Simulation summary

[SevenNet-l3i5 (machine-learned potential)] LaY₄Al₂(101̄1) (R3̄m), 13.5 Å thick film: surface energy = 0.46 J/m2
[r2SCAN] ZrPtPd2 (P4/mmm), Na substituting for Zr, 1 in 8 (remark: doubtful: the average over energy may be far from the value at the Fermi level itself, and can even change the other way): density of states within about 0.4 eV of the Fermi energy = 0.306 states/eV per atom